W_2 on hydroxylated monoclinic HfO2(-111), terminal OH density 2.3 nm⁻², bridging OH density 2.3 nm⁻², lowest-energy 2D structure, lying flat / r2SCAN+rVV10 / minimum W–W distance within the cluster 2.29 Å / closest contact with a surface O atom 2.10 Å / Σq_Bader over the cluster atoms 0.70 e / sum of the Hirshfeld spin moments of the cluster atoms 1.6 μ_B / adhesion energy relative to the free cluster frozen in its supported geometry (positive = bound) 3.88 eV